First-principles data

We ran r2SCAN+U on orthorhombic indium manganite (MnInO3) (Pnma) and found that its volume is 10.9 Å³/atom.
We ran DFT (r2SCAN) on Ba4Fe3HfO12 (R3m) and found that its volume is 13.4 Å³/atom.